Calculated properties

LC-ωPBE-D3(BJ)/SMD//B3LYP-D4 run on the aqueous oxidation of the Ge-Si bond of Ge(OSiH3)2(SiH3)-SiH3 (a cluster model of SiGe under its native oxide) by HO2⁻, 3 further explicit waters, etchant at 1 mol/L, multistep oxidation (remark: this method missed its lab check) finished: G_rel of the reactant complex (RC) at 25 °C, with the infinitely separated reactants set to zero = 18.8 kJ mol⁻¹, Gibbs energy of activation Δ‡G for TS1 measured from the isolated reactants (formation of the Si-O bond, 25 °C) = 25.0 kJ mol⁻¹, Gibbs free energy of the first intermediate (bond intact) relative to the separated reactants at 25 °C = 3.4 kJ mol⁻¹, relative Gibbs free energy of intermediate 2 at 25 °C (bond broken and not replaced, separated reactants = 0) = 2.3 kJ mol⁻¹, Gibbs energy of the third transition state relative to the separated reactants (Ge-O forms, O-O breaks and H transfer, 25 °C) = 47.3 kJ/mol, ΔG of the product complex vs. separated reactants (25 °C) = -453.4 kJ mol⁻¹
LAK run on interstitial F in a stack of orthorhombic Hf0.5Zr0.5O2 between TiN(111) electrodes with 5.6 more O per nm², 7.9 Å from the electrode's outer plane at interface 1, in the orthorhombic Hf0.5Zr0.5O2, 6.3×10¹³ per cm² (remark: one site in one model) finished: change in the electrode's Bader electron count caused by the defect = -0.37, Bader charge of the F atom = -0.81 e
r²SCAN on r²SCAN+rVV10 geometries run on bare Ge(100) p(2×2) surface with tilted dimers, surface Ge atom (bonded to H and 3 Ge; 0.7 Å below the adsorbate-free surface's top heavy atom) beside reacted B2H6 (rearranged), adsorption density 0.78 nm⁻² (remark: other products may be lower) finished: Bader charge on Ge in the ground state = 0.21 e, Q_Bader of Ge (final state, incl. core-hole charge) = -0.02 e
RPBE run on pseudomorphic Zn on Rh(110) (remark: the same calculation in r2SCAN+rVV10 missed its lab check on wetting) finished: energy cost per film atom of growing monolayer 1 from strain-free bulk metal (negative when wetting is favoured) = -1.24 eV, incremental formation energy per atom of layer 2 vs. unstrained bulk metal = 0.00 eV, incremental formation energy per atom of layer 3 vs. unstrained bulk metal = -0.10 eV, areal energy cost of depositing the first monolayer from the bulk metal (negative if favorable) = -1.88 J m⁻², monolayer binding energy per adatom, relative to atoms in vacuum, for the first ML (> 0 if bound) = 1.98 eV, energy of the substrate-capped first monolayer relative to the uncapped overlayer, per film atom = 0.58 eV
ωB97M-V/SMD//B3LYP-D4 run on aqueous Si–N cleavage of the Si(NH2)2F-NHSiH3 cluster model of SiN_x with water as the reactant and NH3 as the promoter, 3 additional explicit water molecules, 1 M etchant, associative mechanism (remark: this method missed its lab check) finished: electronic energy change from the isolated reactants to intermediate 3 (adduct) = -72.7 kJ mol⁻¹, ΔE_el(TS4, H transfer) vs. separated reactants = -28.0 kJ mol⁻¹, electronic energy of INT4 (adduct) relative to the separated reactants = -56.5 kJ mol⁻¹, ΔE_el(TS5, Si–N cleavage) vs. separated reactants = -45.1 kJ mol⁻¹, electronic energy of the exit-channel complex relative to the separated-reactant asymptote = -115.2 kJ mol⁻¹
r²SCAN on HSE06 geometries run on Si, (Sn_Si + V_Si) complex, charge +1, spin 1/2, about C2h symmetry, nucleus: Si with 4 Si at 2.36 to 2.39 Å, 3.92 Å from the atom with the most spin, mean of 2 alike (remark: sensitive to the k-mesh; the isotropic part lacks core polarization) finished: isotropic ²⁹Si hyperfine parameter A_iso = -10.5 MHz, axial component b of the ²⁹Si hyperfine tensor (A∥ = a + 2b) = -2.10 MHz
rev-vdW-DF2 run on NO-covered Si-terminated tetragonal MoSi2(112), in-plane cell area 1.24 nm² (remark: the surface itself rearranges; at best metastable in rev-vdW-DF2; lies above a mixture of thinner and denser layers in rev-vdW-DF2) finished: eΦ at an adsorbate coverage of 8.1 per nm² = 6.22 eV, q_Bader per adsorbate (average, 8.1 nm⁻²) = -2.15 e
rev-vdW-DF2 run on pristine Cu(100), ordered monolayer of the phosphonic acid C12H11O3P (R-PO(OH)2 → RPO3H* + ½ H2, R = biphenyl-4-yl), surface density 3.94 molecules per nm², 2 in each cell (remark: this kind of calculation missed its lab check; such tilts were far too large) finished: average tilt of the tails away from the perpendicular to the surface = 21 °
HSE06+rVV10 on r²SCAN+rVV10 geometries run on Fe single atom on suspended monolayer h-BN containing a four-atom vacancy cluster (B + 3 nearest neighbours) (remark: the same calculation in r2SCAN+rVV10 missed its lab check) finished: binding energy at the global-minimum site with respect to the free atom, positive if bound = 1.81 eV, energy relative to an adatom on the pristine sheet at its deepest site = -1.82 eV
PBE0-D3(BJ)//ωB97X-D3(BJ) run on the product complex of the gas-phase protolysis CuCl + HI → CuI + HCl, singlet (remark: not checked against measurements) finished: ΔH(298 K) relative to separated reactants = -116.5 kJ mol⁻¹
r²SCAN with semicore states run on In-Ga-Zn oxide (amorphous, 4:1:1 metal atomic ratio), O atom (bonded to 4 In at 2.15 to 2.18 Å), no defects, quench #4 (remark: such values missed their lab check; a learned potential made the glass) finished: ¹⁷O quadrupole coupling constant (C_Q) = 2.50 MHz
r²SCAN+rVV10//rev-vdW-DF2 run on reaction Co(EtCp)* + O* → Co* + cyclo[C(CH2CH3)(O)CHCHCHCH]* on Co(0001) (remark: this method puts whole depositions too far uphill) finished: Δ_rE for separately adsorbed species = 0.85 eV
PBEsol ΔSCF on HSE06 geometries run on SiO2 on Si0.75Ge0.25(001) biaxially strained to the Si lattice constant, Si atom (bonded to 4 O at 1.60 to 1.63 Å; 1.1 Å into the amorphous SiO2 from the interface) in a stack (remark: atoms' shifts narrowly missed their lab check; one small model of the interface; the alloy is an ordered stand-in; the frozen core made Si's shifts 12% too large in test molecules; includes this model's interface dipole) finished: Si 2p CLS vs. mean BE inside Si0.75Ge0.25 = 3.34 eV, initial-state (IS) term of the Si 2p core-level shift (CLS) with the mean line inside the Si0.75Ge0.25 set to zero = 1.46 eV, final-state screening component of the Si 2p XPS shift from the mean line in the bulk-like region of the Si0.75Ge0.25 = 1.88 eV
r²SCAN-D4//ωB97X-D3(BJ) run on gas-phase ion-pair formation e⁻ + MoO(acac) → MoO⁺ + acac⁻ + e⁻, acac: acetylacetonato (remark: not checked against measurements; a ground state's spin is unsure) finished: thermochemical reaction threshold ΔE(0 K) = 9.99 eV
r²SCAN+rVV10 run on octafluorocyclobutane adsorbed on hydroxylated monoclinic HfO2(-111), with 2.3 terminal OH and 2.3 bridging OH per nm², molecular adsorption, coverage 0.76 nm⁻² finished: net Bader charge of the adsorbate = -0.03 e, adsorption-induced vacuum level shift = -0.26 eV
PBEsol on HSE06 geometries run on a-Al2O3/a-In3GaZn2O8 stack, O vacancy (charge +2; 0.1 Å into the amorphous In3GaZn2O8 from the interface; nearest its centre are O at 1.6 Å, O at 1.7 Å and Ga at 1.9 Å) in a stack (remark: atoms' shifts narrowly missed their lab check; one small model of the interface; includes a wider rearrangement of the stack; atoms move off their sites) finished: defect-induced O 1s core-level binding-energy shift without final-state effects, for an individual atom 1.6 Å from the defect centre = 1.10 eV, defect-induced O 1s core-level binding-energy shift without final-state effects, for an individual atom 1.7 Å from the defect centre = 0.17 eV, defect-induced Ga 2p core-level binding-energy shift without final-state effects, for an individual atom 1.9 Å from the defect centre = 0.41 eV, defect-induced Al 2p core-level binding-energy shift without final-state effects, for an individual atom 1.9 Å from the defect centre = 0.84 eV, defect-induced In 3d core-level binding-energy shift without final-state effects, for an individual atom 2.2 Å from the defect centre = 0.05 eV, defect-induced O 1s core-level binding-energy shift without final-state effects, for an individual atom 2.4 Å from the defect centre = 0.77 eV
r²SCAN+rVV10 run on 3L MoS2 (AbA BaB AbA), bottom-up stacking notation, uppercase anions (remark: not checked against measurements) finished: difference in mean electrostatic potential at the atomic sites (layer 2 minus layer 1, counted from the bottom) = 7.2 mV, charge transfer (CT) in electrons from lower layer 1 to upper layer 2 = -0.07 ×10¹² cm⁻², difference in mean electrostatic potential at the atomic sites (layer 3 minus layer 2, counted from the bottom) = -7.2 mV, charge transfer (CT) in electrons from lower layer 2 to upper layer 3 = 0.07 ×10¹² cm⁻²
DFT-LDA run on ZrO2 (polar orthorhombic Pca2₁) doped with Yb on 12.5% of the cation sublattice and charge-balanced by vacancies on 3.12% of O sites, zero stress, one Zr28Yb4O62 special quasirandom structure (SQS) (remark: not checked against measurements; the polar phase is strongly distorted; uncertain, as one strain is very soft; the atoms moved further after the cell was relaxed, which leaves some stress) finished: Hill average of the bulk modulus, K_H = 207 GPa, shear modulus (Voigt–Reuss–Hill average) = 79 GPa
r²SCAN ΔSCF on r²SCAN+rVV10 geometries run on hydroxylated α-Al2O3(0001), with 15.3 bridging OH per nm², O atom (in a molecule with no bond to the surface; bonded to H and C; donating an H bond to O) of intact adsorbed acetic acid, coverage 0.73 per nm² finished: O 1s XPS binding energy referred to the vacuum level of the surface before adsorption and calibrated to a single measured peak = 537.58 eV, binding energy offset of the oxygen 1s photoemission peak from the substrate's own peak = 3.34 eV, initial-state term of ΔE_B(O 1s) relative to the substrate line = 2.52 eV, final-state contribution to the O 1s core-level shift relative to the substrate peak = 0.82 eV
PBEsol ΔSCF on r²SCAN+rVV10 geometries run on dehydrated amorphous SiO2 with strained, exposed Si sites and 1.4 free OH/nm², N atom (in C6H16NSi; bonded to 2 C and Si) of reacted SiH3(NiPr2) (split into C6H16NSi (on O) and H (on Si)), adsorption density 0.69 nm⁻² (remark: its lab check passed, but had no case like this; one small patch, and a learned potential made the glass; the surface is metastable, as it has a lower form; other products may be lower) finished: N 1s XPS binding energy referred to the vacuum level of the surface before adsorption and calibrated to a single measured peak = 403.68 eV
r2SCAN meta-GGA run on interstitial H at the (101)[010] symmetric tilt grain boundary in θ-CuAl2, most stable interstitial site, one solute atom per 0.92 nm² (remark: not checked against measurements; a lower structure of the clean boundary exists) finished: solute segregation energy from a bulk interstitial position in CuAl2 (negative for binding) = -0.14 eV
PBEsol on r²SCAN geometries run on Ag in Fm-3m, As_Ag at the unstable stacking fault along the 1/6[11-2] slip path on (111) (remark: not checked against measurements) finished: segregation energy at the site closest to the fault plane (negative = bound) = -0.075 eV
harmonic transition-state theory on RPBE//rev-vdW-DF2 run on *BH2OC(CF3)(CHC(CF3)(O)) dissociation to *hfac + *BH2 on Rh(111), hfac: hexafluoroacetylacetonate (remark: the barrier may be far too high, as the path may not begin at the reactant's lowest pose) finished: log₁₀(k_−1/s⁻¹), reverse step, per site with θ = 1 for each reacting adsorbate, T = 300 °C = 6.8, common logarithm of the reaction probability per molecule striking the surface from the gas at 300 °C = -10.3
r2SCAN meta-GGA run on anatase (TiO2), Bi_Ti, charge state +1 finished: Bader charge of one Ti atom 4.9 Å from the defect center = 2.33 e